Calculated properties

| formula | symmetry | theory | Bethe-Salpeter binding energy Eb of the first singlet exciton [eV] | total oscillator strength per unit volume of the lowest-energy bright exciton [per nm³] | polarization-maximized oscillator strength of the lowest bright excitonic transition [per nm³] | singlet–triplet exchange splitting of the lowest exciton [meV] |
|---|---|---|---|---|---|---|
| rhombohedral CuNbCl6 | R3 | the Bethe-Salpeter equation (on r²SCAN's bands) | 0.603 | 1.01 | 1.5 | 43.3 |